DFT results

| compound | symmetry | case | theory | remark | result |
|---|---|---|---|---|---|
| Ga3PAs2 | P3m1, trigonal | neutral vacant arsenic site (site 1 of 4), 36-atom supercell | B1WC | doubtful | total spin moment per cell 1 Bohr magnetons; highest spin moment of any atom 0.117 Bohr magnetons |
| AgHg2AlS4 | I-42m, tetragonal | - | r2SCAN | doubtful | mh* (harmonic average over directions) 1.119 m_0 |
| KFeAgF6 | C2 | (100) surface, 5.9 Å film | HSE06 | - | specific surface energy 0.29 J m-2 |
| Ti3W3Al2 | R32, rhombohedral | - | HSEsol | - | theoretical energy gap 0.00 eV |
| SbH4I | P4/nmm, tetragonal | - | vdW-DF-C09 | - | volume per atom 16.5 Å3/atom |
| Pb2FeBiO6 | C2/m, monoclinic | (0 1 0) face, film thickness 5.7 Å | HSE06 | not the ground state | theoretical energy gap 2.34 eV |
| AuSnSbTe3 | P2_1/m, monoclinic | (0 1 0) face, film thickness 6.4 Å | HISS | - | conduction band minimum below the vacuum level 4.25 eV |
| Ca2PtPdSn4 | Amm2, orthorhombic | neutral vacant platinum site, 32-atom supercell | HSE06 | - | near-Fermi-level density of states (DOS, window half-width ≈ 0.4 eV) 0.305 states/eV per atom |
| Sr3NbFe2O9 | P-3m1, trigonal | neutral vacant strontium site (site 1 of 2), 45-atom supercell | PBEsol+DMFT | - | largest persistent d-electron local moment in the paramagnet 3.954 Bohr magnetons; highest instantaneous on-site magnetic moment of the d electrons 4.090 Bohr magnetons |
| V4SiSb2 | I4/mcm, tetragonal | (1 0 1) face, film thickness 8.4 Å | PBEsol | - | near-Fermi-level density of states (DOS, window half-width ≈ 0.2 eV) 0.857 states/eV per atom |
| RbNa2As | Pmmn | - | HLE16 | - | theoretical energy gap 1.00 eV |
| Mn12W2CrFe | Imm2, orthorhombic | - | PBEsol | - | net spin moment 0.79 Bohr magnetons per atom |